DFT results

CaMg₂ (P6₃/mmc, #194), Mg_Ca× defect, 36-atom cell, Mg-rich growth conditions by DFT (r2SCAN) => formation energy E_f 0.24 eV
ordered In₀.₇₅Ga₀.₂₅As (P4̄3m, #215), v_Ga× defect, supercell size: 32 atoms, reference: pure elements by MACE-MPA-0 (machine-learned potential) => formation energy E_f 1.95 eV
WTaO₄ (P4̄2₁m, #113), v_W× defect, supercell size: 24 atoms, reference: pure elements by DFT (r2SCAN) => formation energy E_f 0.06 eV
NbWMo (P3m1), neutral Nb-on-W antisite, 27-atom cell, from the pure elements by DFT (PBEsol) => formation energy E_f -0.04 eV